Calculated properties

## monoclinic BaC₂O₄·H₂O in C2/m
r2SCAN+rVV10 results
formation energy: -1.74 eV/atom

## CaLu2Hf4N4S6 in Pm, no spin
HSE06 hybrid DFT results
volume: 17.9 Å³/atom

## monoclinic Na₃Fe₂(PO₄)₃ in C2/c
r2SCAN+U results
calculated band gap: 2.77 eV

## tetragonal Cs₂TlScF₆ in I4/m, gap: HSE06, wavelength: 589, thickness: 500
r2SCAN with independent particles and HSE06's gap results
electronic permittivity by independent particles: 2.59

## tetragonal RbMn₂Cl₆ in P4/mmm
r2SCAN+U+rVV10 results
formation energy: -1.58 eV/atom

## W4B2C3 in R-3m
r2SCAN meta-GGA results
magnetic moment: 0.00 μB/atom

## NaBF4 in I-4
r2SCAN meta-GGA results
energy above competing phases: 47 meV/atom

## orthorhombic CsLi₄GaO₄ in C222₁
GGA-PBE results
density: 3.81 g/cm³
energy above competing phases: 51 meV/atom
cohesive energy: 4.01 eV/atom